Simulation summary

Within r²SCAN, orthorhombic SmIr₂B₂ (space group Fddd) is found to have a mean imaginary dielectric constant ε₂ due to interband transitions at wavelengths of 800 to 2500 nm of 18.

Within r²SCAN, monoclinic FeCo₆Pt (space group C2/m) is found to have a ρ × λ (worst axis) of 9.18 ×10⁻¹⁶ Ω m² and a current spin polarization of 57 %.

Within r²SCAN+rVV10, KHgInCl6 (space group P-31c) is found to have an average QTAIM atomic volume of K of 21.6 Å³, an average QTAIM atomic volume of Hg of 19.8 Å³, an average QTAIM atomic volume of In of 13.6 Å³ and an average QTAIM atomic volume of Cl of 33.1 Å³.

Within r²SCAN+rVV10, monoclinic SrSnBi (space group Cm) is found to have a Re(ε) at 633 nm of -1.3 and an ε2 at 633 nm of 19.